First-principles data

* wurtzite zinc monoxide, (Li_Zn + Ag_Zn) complex, in its lowest form at each charge: HSE06 (remark: it may have changed its form; not checked against measurements) change in defect formation energy at +2% biaxial strain in the (001) plane for charge state -1, with the Fermi level at the VBM -148 meV